r2SCAN gives interstitial N near the interface of SiO2 on Si3N4 (1.7 Å into the amorphous SiO2 from interface 1, bonded to 3 Si at charge +1, bonded to 2 Si at charge -3) (remark: one site in one model; one charge is only metastable; a lower electronic state wasn't relaxed; includes a wider rearrangement of the stack; the defect moves or rebonds away from this site; not converged with the cell's size; the same calculation in HSE06 missed its lab check) a (+1/0) charge transition level above the VBM of amorphous Si3N4 of -0.42 eV.